First-principles data

1. rhombohedral Sc$_2$AlSe (R3m): r2SCAN density 3.796 g/cm³, mean distance to the nearest neighbour 2.752 Å, lattice constant a 3.589 Å, lattice constant c 23.04 Å, mean distance from the Al site to its 6 nearest neighbours 2.972 Å
2. Pt2Cu3 (I4/mmm): PBEsol density 15.01 g/cm³, mean distance to the nearest neighbour 2.551 Å, lattice constant a 2.757 Å, lattice constant c 16.91 Å, mean distance from the Cu site to its 12 nearest neighbours 2.627 Å
3. PbHg2ZnSe4 (Pm): r2SCAN density 6.891 g/cm³, mean distance to the nearest neighbour 2.580 Å, lattice constant a 6.966 Å, lattice constant b 4.249 Å, lattice constant c 8.081 Å, β of the conventional cell 94.45 °
4. PdCu (Pmmn): r2SCAN density 10.59 g/cm³, mean distance to the nearest neighbour 2.549 Å, lattice constant a 2.708 Å, lattice constant b 3.706 Å, lattice constant c 5.310 Å, mean distance from the Cu site to its 12 nearest neighbours 2.644 Å
5. cubic Re$_4$Fe$_7$RhSi$_4$ (P-43m): PBEsol density 11.72 g/cm³, mean distance to the nearest neighbour 2.450 Å, lattice constant a 5.763 Å, mean distance from the Re site to its 14 nearest neighbours 2.663 Å
6. orthorhombic V$_2$CoAl (Immm): r2SCAN density 6.324 g/cm³, mean distance to the nearest neighbour 2.463 Å, lattice constant a 2.898 Å, lattice constant b 3.977 Å, lattice constant c 8.558 Å, mean distance from the Al site to its 14 nearest neighbours 2.692 Å
7. rhombohedral TlRhSe$_2$ (R-3m): PBEsol density 8.841 g/cm³, mean distance to the nearest neighbour 2.670 Å, lattice constant a 3.797 Å, mean distance from the Tl site to its 6 nearest neighbours 3.171 Å
8. Cu2HPO4 (P1): PBEsol density 3.961 g/cm³, mean distance to the nearest neighbour 1.485 Å, lattice constant a 4.443 Å, lattice constant b 4.835 Å, lattice constant c 5.191 Å, mean distance from the O site to its first shell of neighbours 1.788 Å
9. TiNbWRu3 (P4mm): r2SCAN density 11.53 g/cm³, mean distance to the nearest neighbour 2.646 Å, lattice constant a 2.986 Å, lattice constant c 10.14 Å, mean distance from the Ti site to its 12 nearest neighbours 2.736 Å
10. orthorhombic FeCo$_7$ (Pmmm): r2SCAN density 8.886 g/cm³, mean distance to the nearest neighbour 2.468 Å, lattice constant a 2.489 Å, lattice constant b 4.970 Å, lattice constant c 7.074 Å, shortest distance from Co to another atom 2.459 Å
11. trigonal VRu$_2$WN$_4$ (P3m1): r2SCAN density 10.53 g/cm³, mean distance to the nearest neighbour 2.066 Å, lattice constant a 2.829 Å, lattice constant c 11.21 Å, mean distance from the W site to its 6 nearest neighbours 2.141 Å
12. rhombohedral Sn$_3$Be$_2$Se$_4$Te (R3m): PBEsol density 5.018 g/cm³, mean distance to the nearest neighbour 2.533 Å, lattice constant a 3.789 Å, lattice constant c 65.27 Å, mean distance from the Sn site to its 4 nearest neighbours 2.962 Å